First-principles data

hybrid DFT (HSE06) predicts that B_Se in paraguanajuatite (Bi2Se3) (substitutional site 3a, coordination number 6 with Bi ligands, mean bond length at the site 3.07 Å) has a nearest-neighbour B–Se distance, charge state +5 of 2.07 angstrom, a Δr(B) from the lattice site, q = +5 of 4.26 angstrom, a nearest-neighbour B–Se distance, charge state +3 of 2.05 angstrom, a Δr(B) from the lattice site, q = +3 of 4.22 angstrom, a nearest-neighbour B–Bi distance, charge state -3 of 2.62 angstrom and a Δr(B) from the lattice site, q = -3 of 0.00 angstrom.